[r2SCAN meta-GGA] Sc₂Pt₃Sn intermetallic [P3̄m1, trigonal], (101̄0) surface, 4.0 Å thin film: surface energy = 1.32 J/m²
[HSE06 hybrid DFT] Zr2Ag3 [I4/mmm], (110) surface, 7.1 Å film (remark: doubtful: it includes the strain energy of another functional's geometry): surface energy = 1.50 J/m²
[HSE06 hybrid DFT] Nb₄V₂Mo₃ intermetallic [P3̄m1, trigonal], (101̄0) surface, 11.6 Å thin film (remark: doubtful: it includes the strain energy of another functional's geometry): surface energy = 2.90 J/m²
[PET-MAD-S 1.6 (machine-learned potential)] K₂BF₆ [Cm, monoclinic], (010) surface, 5.2 Å thin film: surface energy = 0.14 J/m²
[DFT-LDA] Sc2Ge [P4/nmm], (001) surface, 14.8 Å film (remark: doubtful: it includes the strain energy of another functional's geometry): surface energy = 1.09 J/m²
[vdW-DF3-opt2] TaMoNiAl [F-43m], (110) surface, 6.5 Å film (remark: doubtful: it includes the strain energy of another functional's geometry): surface energy = 2.35 J/m²
[DFT (PBEsol)] niobium nickel indium carbide Nb₄NiInC₂ [P6̄m2, hexagonal], (112̄0) surface, 7.8 Å thin film: surface energy = 2.61 J/m²
[r2SCAN meta-GGA] TaNb2O6 [P42/mnm], (001) surface, 8.7 Å film: surface energy = 1.25 J/m²